Computed values

C2 Pb1 Si1 (P3m1), on the lattice of SnSiC2
functional: DFT (PBEsol)
remark: without LO-TO splitting
highest zone-center phonon frequency: 876 cm⁻¹